orthorhombic Ti3Sn by r²SCAN -> largest atomic moment 0.91 μB, magnetisation 0.00 T, size of the spin polarisation at Fermi level 0.00 %, lead of parallel spins over the best other order -33 meV per magnetic atom
InxAl1−xAs (x = 0.1875)/GaAs heterostructure, (001) orientation, at the in-plane lattice constant of In0.625Ga0.375P by HSE06 with spin–orbit coupling -> electron barrier from the first layer into the second -0.315 eV, hole barrier from the first layer into the second -0.491 eV, theoretical first layer's gap 1.95 eV, theoretical second layer's gap 1.14 eV
film of Au(110) [Fm-3m] on La2TiO5(100) [Pnma] by r2SCAN+rVV10 (remark: this method failed a lab check: work of separation) -> work of separation 1.18 J/m²
I4/mcm Ta5Si3(110) on P63/mmc La(0001) by r2SCAN+rVV10 -> work of separation 3.20 J/m², shortest distance across 2.90 Å, contact potential 0.745 eV
Mg(OH)2/WSTe heterobilayer by r2SCAN+rVV10 with HSE06 band edges (remark: this method failed a lab check: barrier for holes) -> hole barrier from the lower sheet into the upper 1.09 eV
K2Se3(100) [Cmc21]/Si(110) [Fd-3m], coincidence cell 3 by r2SCAN+rVV10 with HSE06 band edges -> valence offset (film less substrate) 0.189 eV, conduction offset (film less substrate) 0.557 eV
P-6m2 WN(10-10) on Fm-3m TaN(100) by r2SCAN+rVV10 -> work of separation 2.63 J/m², shortest distance across 2.16 Å, contact potential 1.97 eV
film of La2O2S(01-11) [P-3m1] on AlP(110) [F-43m] by r2SCAN+rVV10 -> work of separation 0.828 J/m², shortest distance across 1.74 Å, interface dipole -1.57 eV